A Si atom (bonded to N and 3 C; one of 2 alike) of intact adsorbed SiMe3(NHSiMe3) on Ru(0001), with a quarter layer of O in hcp hollows (2×2) (coverage 0.99 per nm²) was studied in r2SCAN ΔSCF on r2SCAN+rVV10 geometries (remark: its lab check passed, but had no case like this; the hole is probably overscreened in this small cell), where its Si 2p3/2 BE (vs. E_F, one-point calibration to experiment) equals 100.49 eV.
A Zn atom (neighbours O at 1.94, 1.95, 1.96 and 2.01 Å; nearest metal Zn at 2.95 Å) in a-In–Ga–Zn–O with cation ratio In:Ga:Zn = 1:1:4 (defect-free, quenched sample 2) was studied in r2SCAN ΔSCF (remark: not checked against measurements; a learned potential made the glass), where its Zn 2p XPS binding energy shift vs. the mean over Zn atoms in the defect-free film equals -0.16 eV.
An In atom (bonded to 6 O; 2.60 Å from the defect) at interstitial H (charge +1; as a hydroxyl; nearest metals Ga at 2.5 Å, Ga at 2.6 Å, In at 2.6 Å, In at 2.7 Å and In at 2.7 Å) in amorphous InGaZnO₄ quenched at 3 K/ps was studied in LAK on r2SCAN geometries (remark: such values missed their lab check, which had only other elements; a learned potential made the glass), where its quadrupole coupling constant C_Q of ¹¹⁵In equals -381 MHz.
The etch step (*Si)2(*SiF)SiF + HF(g) → (*Si)(*SiF)SiF2 + *SiH (HF breaking the Si-Si back bond; biaxially strained by +2%) on Si(100)-(2×1), with one F on each dimer atom (1.23 nm² cell) was studied in transition-state theory on r2SCAN+rVV10 (remark: this method missed its lab check on barriers), where its decadic logarithm of the barrier-crossing frequency per vacant site in s⁻¹ from the gas at 1 Torr and 25 °C equals -14.6, its decadic logarithm of the barrier-crossing frequency per vacant site in s⁻¹ from the gas at 1 Torr and 250 °C equals -7.1, its decadic logarithm of the barrier-crossing frequency per vacant site in s⁻¹ from the gas at 1 Torr and 600 °C equals -3.0, its log base 10 of the per-second reaction rate constant of the adsorbed species at 25 °C equals -11.9, its log base 10 of the per-second reaction rate constant of the adsorbed species at 250 °C equals -1.6 and its log base 10 of the per-second reaction rate constant of the adsorbed species at 600 °C equals 3.8.